Simulation summary

Compound & Symmetry & System & Method & Result \\
\hline
tetragonal Al$_{4}$C$_{2}$SSe & #82 & - & HSE06 & theoretical direct band gap 2.301 eV \\
orthorhombic LuMgNO & #26 & at the lattice parameters of MgLaNO & BEEF-vdW & theoretical direct band gap 1.705 eV \\
tetragonal ZnBeGe$_{2}$As$_{4}$ & #82 & sheared by +4.5% between the [100] and [001] axes & HSE06 & theoretical direct band gap 1.349 eV; energy difference ΔE with respect to the unstrained lattice 8.461 meV per atom; shearing stress 2.842 GPa \\
trigonal InBNP & #156 & at 2.5 GPa & r²SCAN & theoretical direct band gap 0.147 eV \\
LiHfNO & Pmmn & - & GW (G0W0 from HSE06) & theoretical direct band gap 3.513 eV \\
monoclinic lead zinc selenide Pb$_{5}$ZnSe$_{6}$ & #12 & at the lattice parameters of Pb$_{5}$CdSe$_{6}$ & HISS+SOC & theoretical direct band gap 1.058 eV \\
monoclinic mercury zinc cadmium selenide HgZnCdSe$_{3}$ & #9 & uniaxial strain ε = +2% along [010] & TPSSh & theoretical direct band gap 0.892 eV \\
tetragonal lithium mercury bromide Li$_{2}$HgBr$_{4}$ & #121 & at 0.5 GPa & LDA & theoretical direct band gap 2.240 eV \\